With harmonic transition-state theory on r2SCAN+rVV10//rev-vdW-DF2, we obtain for Al(CH3)2Cl* → Al(CH3)Cl* + CH3* on Mo(111) (remark: the same calculation in rev-vdW-DF2 missed its lab check on barriers) a log10 of the forward rate constant in s⁻¹ (200 °C) of 7.2, a log10 of the forward rate constant in s⁻¹ (300 °C) of 8.1, a log10 of the forward rate constant in s⁻¹ (400 °C) of 8.7, a log10 of the backward rate constant in s⁻¹ (300 °C, per site at unit coverages) of 8.5 and a log10 of the reaction probability per collision from the gas (300 °C) of 0.0.
With harmonic transition-state theory on rev-vdW-DF2, we obtain for the reaction MoO(NH3)* → MoO* + NH3* on Mo/N-terminated β-Mo2N(001) (remark: this method missed its lab check on barriers) a log10 of the forward rate constant in s⁻¹ (200 °C) of 1.9, a log10 of the forward rate constant in s⁻¹ (300 °C) of 3.9 and a log10 of the forward rate constant in s⁻¹ (400 °C) of 5.3.